Calculated properties

| formula | system | method | remark | result |
|---|---|---|---|---|
| amorphous oxide of In and Ga in the atomic ratio 1:1 | Ga atom (bonded to 4 O; to 5 O without the defect; 3.35 Å from the defect) at interstitial H (charge -1; as H on metal; nearest metals In at 1.8 Å, In at 2.1 Å, In at 3.1 Å, Ga at 3.3 Å and Ga at 3.3 Å) | LAK on r2SCAN geometries | such values missed their lab check; a learned potential made the glass; usually not the lowest form at this charge; includes a lasting rearrangement of the glass | ⁷¹Ga quadrupolar coupling constant C_Q -15.3 MHz |
| amorphous 4:1:1 indium-gallium-zinc oxide | Ga atom (bonded to 4 O; 2.38 Å from the defect) at interstitial H (charge -1; as a hydroxyl; nearest metals Ga at 2.4 Å, In at 2.7 Å, In at 2.7 Å, In at 2.9 Å and In at 3.1 Å) | DFT-r2SCAN | such values missed their lab check; a learned potential made the glass; metals trap two of the electrons, and in HSE06 such forms are almost never as stable as charge +1; includes a lasting rearrangement of the glass | ⁷¹Ga quadrupolar coupling constant C_Q 14.6 MHz; asymmetry η_Q of the quadrupole coupling tensor 0.23 |
| amorphous oxide of In and Ga in the atomic ratio 1:2 | Ga atom (bonded to 4 O; 2.64 Å from the defect) at interstitial H (charge -1; as a hydroxyl; nearest metals Ga at 2.5 Å, Ga at 2.5 Å, Ga at 2.5 Å, Ga at 2.6 Å and In at 2.8 Å) | DFT-r2SCAN | such values missed their lab check; a learned potential made the glass; metals trap two of the electrons, and in HSE06 such forms are almost never as stable as charge +1; includes a lasting rearrangement of the glass | ⁷¹Ga quadrupolar coupling constant C_Q 19.6 MHz; asymmetry η_Q of the quadrupole coupling tensor 0.23 |
| amorphous Ga-Zn oxide (Ga:Zn = 2:1) | Ga atom (bonded to 4 O; 3.00 Å from the defect) at interstitial H (charge +1; as a hydroxyl; nearest metals Ga at 2.4 Å, Zn at 2.5 Å, Zn at 2.6 Å, Ga at 2.7 Å and Ga at 3.0 Å) | LAK on r2SCAN geometries | such values missed their lab check; a learned potential made the glass; includes a lasting rearrangement of the glass | ⁷¹Ga quadrupolar coupling constant C_Q -6.9 MHz |